First-principles data

[r2SCAN] interfacial C in the Rh(111)/Si3N4(0001) coincidence interface (beta polymorph of Si3N4), one solute atom per 1.56 nm², with Si3N4 strained 2% and 2% to fit a 25:3 surface-cell match at 30° rotation (remark: this method missed its lab check; an idealized interface, with no sites tried inside the Si3N4; the host has moments that may be an artifact): solute-induced change in the work of separation per solute atom in the Rice-Wang model, solute on the Rh side after fracture (negative = embrittling) = 0.09 eV, segregation-induced change in ideal work of fracture per unit area, solute ending up on the Rh fracture surface = 0.01 J/m^2
[RPBE] zirconium at the coincidence-lattice interface of copper (111) with the tantalum-terminated (0001) face of WC-type TaN, one solute atom per 0.66 nm², with TaN strained -0.6% and -0.6% to fit a 4:3 surface-cell match at 30° rotation (remark: the same calculation in r2SCAN missed its lab check; an idealized interface, with no sites tried inside the TaN; the conductor would break within itself first): solute-induced change in the work of separation per solute atom in the Rice-Wang model, solute on the Cu side after fracture (negative = embrittling) = 0.38 eV
[r2SCAN] P impurity in the Σ17 (410)/[001] symmetrical tilt grain boundary of fcc Cu, solute concentration at the boundary of 1 atom/0.79 nm² (remark: only its sign was checked against measurements): Rice-Wang strengthening energy per solute atom (positive = strengthening, negative = embrittling), solute left at its as-cleaved site = -0.80 eV, change in the Griffith work of interfacial separation due to the solute (solute left at the site where cleavage finds it) = -0.16 J/m^2
[PBEsol] Cu at the (11-23)[1-100] symmetric tilt grain boundary in hcp Ru, one solute atom per 0.83 nm² (remark: only its sign in r2SCAN was checked against measurements): Δ(2γ_int) per solute atom in the Rice-Wang model, solute at its most stable site on either fracture surface (negative = embrittling) = -0.92 eV
[RPBE] bcc Mo Σ13 (510)[001] symmetric tilt grain boundary containing C, solute concentration at the boundary of 1 atom/0.76 nm² (remark: only its sign in r2SCAN was checked against measurements): Δ(2γ_int) per solute atom in the Rice-Wang model, solute at its most stable site on either fracture surface (negative = embrittling) = -0.30 eV
[PBEsol] theta-phase CuAl2, (101)[010] symmetric tilt GB, Mo on Al site, solute concentration at the boundary of 1 atom/0.92 nm² (remark: not checked against measurements; a lower structure of the clean boundary exists): Δ(2γ_int) per solute atom in the Rice-Wang model, solute at its most stable site on either fracture surface (negative = embrittling) = 0.34 eV
[r2SCAN] Cu replacing Si at the Σ11 (113)[1-10] STGB in fluorite-structure CoSi2, solute concentration at the boundary of 1 atom/0.94 nm² (remark: not checked against measurements; the host has moments that may be an artifact; the fracture surfaces are metastable): Rice-Wang strengthening energy per solute atom (positive = strengthening, negative = embrittling), solute left at its as-cleaved site = 0.73 eV, change in the Griffith work of interfacial separation due to the solute (solute left at the site where cleavage finds it) = 0.12 J/m^2, solute segregation energy to the free surface of CoSi2, substitutional bulk reference, no migration to another surface site after cleavage (negative favours segregation) = -0.53 eV
[r2SCAN] S at the Σ9 (114)[1-10] symmetric tilt grain boundary in fcc Rh, one solute atom per 1.23 nm² (remark: only its sign was checked against measurements; the host has moments that may be an artifact; the fracture surfaces are metastable): Δ(2γ_int) per solute atom in the Rice-Wang model, solute at its most stable site on either fracture surface (negative = embrittling) = -3.06 eV, work of separation with solute minus that without, per area (solute at the most stable site of either fracture surface) = -0.40 J/m^2
[PBEsol] Al on the Ni site at the (101) twin boundary in MnP-type NiSi, solute concentration at the boundary of 1 atom/1.01 nm² (remark: not checked against measurements; the fracture surfaces are metastable): Δ(2γ_int) per solute atom in the Rice-Wang model, solute at its most stable site on either fracture surface (negative = embrittling) = -0.64 eV
[r2SCAN] chlorine at the coherent interface between Rh(111) and Ru(0001), solute coverage 1 atom per 0.75 nm², 1:1 coincidence cell, 0° rotation, Ru strained -0.6% and -0.6% (remark: this method missed its lab check; an idealized interface, with no sites tried inside the Ru; the host has moments that may be an artifact; the conductor would break within itself first): solute-induced change in the work of separation per solute atom in the Rice-Wang model, solute on the Ru side after fracture (negative = embrittling) = -5.13 eV, segregation-induced change in ideal work of fracture per unit area, solute ending up on the Ru fracture surface = -1.10 J/m^2
[RPBE] interfacial Zn in the Cu(111)/N-TiN(111) coincidence interface (N-terminated TiN), one solute atom per 0.66 nm², with TiN strained -2.4% and -2.4% to fit a 4:3 surface-cell match at 30° rotation (remark: the same calculation in r2SCAN missed its lab check; an idealized interface, with no sites tried inside the TiN): solute-induced change in the work of separation per solute atom in the Rice-Wang model, solute on the Cu side after fracture (negative = embrittling) = -0.19 eV
[r2SCAN] Al-site Ru at the [1-10] symmetric tilt Σ3 (111) grain boundary in CsCl-type IrAl, solute concentration at the boundary of 1 atom/0.62 nm² (remark: not checked against measurements; the fracture surfaces are metastable): Rice-Wang strengthening energy per solute atom (positive = strengthening, negative = embrittling), solute left at its as-cleaved site = 0.67 eV, change in the Griffith work of interfacial separation due to the solute (solute left at the site where cleavage finds it) = 0.17 J/m^2, solute segregation energy to the free surface of IrAl, substitutional bulk reference, no migration to another surface site after cleavage (negative favours segregation) = -0.85 eV